We ran r2SCAN ΔSCF on r2SCAN+rVV10 geometries on a surface O atom (bonded to H and Si, and to Hf of the adsorbate; 0.1 Å above the adsorbate-free surface's top heavy atom) beside the adsorbed product of the step O-Hf(NEt2)3* + H → O-Hf(NEt2)2(NEtCHMe)* + H2 (earlier: Hf(NEt2)4 binds at O-H and loses NEt2 as HNEt2) on low-cristobalite SiO$_2$ (101) facet terminated by single silanols at 4.9/nm² (θ = 0.61 nm⁻²) (remark: its lab check passed, but had no case like this; the product may have lower forms) and found that its O 1s core-electron binding energy (CEBE) from the adsorbate-free substrate's vacuum level on a scale anchored to one measured line is 538.33 eV, its O 1s binding energy shift relative to the substrate peak is 0.36 eV, its initial-state contribution to the O 1s core-level shift relative to the substrate peak is 0.68 eV and its final-state (screening) contribution to the O 1s binding energy shift from the substrate line is -0.32 eV.